Q: What does BEEF-vdW give for Hg_Ag in La2Ag2O5 in C2/m (1 out of 8)?
A: The DOS within ~0.4 eV of E_F is 0.188 states/eV per atom.

Task: estimate the HSE06 result for Sc4Pd2AuIn in R-3m.
Answer: DOS within ~0.4 eV of E_F 0.523 states/eV per atom

Q: What does r²SCAN+SOC give for neutral Ta_W in Ta5W in Cmmm (simulation box of 24 atoms)?
A: The DOS within ~0.4 eV of E_F is 1.139 states/eV per atom.

Q: What does r²SCAN give for a neutral Ca vacancy (3-fold site) in Ca5Bi3 in P63/mcm (32-atom cell)?
A: The DOS within ~0.4 eV of E_F is 0.190 states/eV per atom.

Q: What does MS2 give for rock-salt HfC in Fm-3m?
A: The DOS within ~0.4 eV of E_F is 0.138 states/eV per atom.

Q: What does r²SCAN give for neutral Sc_i in Mg2Sc3Hf in P4/mmm (simulation box of 24 atoms)?
A: The DOS within ~0.4 eV of E_F is 1.022 states/eV per atom.

Q: What does HSE06 give for Co_Ni in Zr3IrNi2Zn3 in P-62m (1 out of 6)?
A: The DOS within ~0.4 eV of E_F is 0.545 states/eV per atom.

Task: estimate the vdW-DF3-opt2 result for Ta_Nb in NbRh2Pt in P4/mmm (1 out of 8).
Answer: DOS within ~0.4 eV of E_F 0.585 states/eV per atom

Task: estimate the r²SCAN result for neutral W_Mo (14-fold site) in Ta3WMo2N4 in P4mm (simulation box of 40 atoms).
Answer: DOS within ~0.4 eV of E_F 0.303 states/eV per atom

Task: estimate the r²SCAN+rVV10 result for LaNi6Si4 in P-6m2.
Answer: DOS within ~0.4 eV of E_F 0.544 states/eV per atom

Task: estimate the HSE06 result for a neutral Si vacancy in Ni5Si2 in Cccm (28-atom cell).
Answer: DOS within ~0.4 eV of E_F 0.415 states/eV per atom

Task: estimate the PBEsol result for neutral Ce_i in CePdAl3 in I4mm (simulation box of 25 atoms) (remark: doubtful: the average over energy may be far from the value at the Fermi level itself, and can even change the other way).
Answer: DOS within ~0.4 eV of E_F 1.918 states/eV per atom and spin polarisation near the Fermi level -3.04 %

Task: estimate the r²SCAN+SOC result for Al substituting for Si in La2RhSi3 in P6/mmm (1 in 12).
Answer: DOS within ~0.4 eV of E_F 0.466 states/eV per atom

Q: What does N12 give for neutral V_Ti in TiSn2 in Fddd (simulation box of 36 atoms)?
A: The DOS within ~0.4 eV of E_F is 0.784 states/eV per atom.

Task: estimate the PBEsol result for a neutral Au-on-La antisite (17-fold site) in La3Au8In3 in P-1 (28-atom cell).
Answer: DOS within ~0.4 eV of E_F 0.483 states/eV per atom

Task: estimate the optB88-vdW result for neutral Ta_i in TaNb4VC3 in P3m1 (simulation box of 36 atoms).
Answer: DOS within ~0.4 eV of E_F 0.562 states/eV per atom

Q: What does r²SCAN-L give for CoPtO3 in Cmmm?
A: The DOS within ~0.4 eV of E_F is 0.305 states/eV per atom, the spin polarisation near the Fermi level is -63.46 % and the largest on-site spin moment is 2.573 μB.

Q: What does r²SCAN give for C_N (next to 2 Ti and 4 Zr) in HfZr4TiN6 in Pm (1 out of 12)?
A: The DOS within ~0.4 eV of E_F is 0.327 states/eV per atom.

Task: estimate the SOGGA result for SrZn2 in P63/mmc.
Answer: DOS within ~0.4 eV of E_F 0.520 states/eV per atom

Task: estimate the HSEsol result for Ba_Gd in gadolinium sesquicarbide in I-43d (x_Ba = 6.25%).
Answer: DOS within ~0.4 eV of E_F 0.243 states/eV per atom, spin polarisation near the Fermi level -13.72 %, total spin moment m_s of the cell 106.6 μB and largest on-site spin moment 7.045 μB

Task: estimate the vdW-DF2 result for Hf2TiRu6Fe3C3 in C2/m.
Answer: DOS within ~0.4 eV of E_F 0.491 states/eV per atom

Task: estimate the HSE03 result for Pd_Pt in BaPtGe3 in I4mm (1 out of 5).
Answer: DOS within ~0.4 eV of E_F 0.302 states/eV per atom

Q: What does r²SCAN give for C_N (next to 3 V and 3 Zr) in ZrTiVN3 in P3m1 (x_C = 16.7%)?
A: The DOS within ~0.4 eV of E_F is 0.469 states/eV per atom.

Task: estimate the HSE06 result for neutral Pd_Pt (site 4 of 4) in Pt9Pd2Sb in P4/mmm (simulation box of 24 atoms).
Answer: DOS within ~0.4 eV of E_F 0.859 states/eV per atom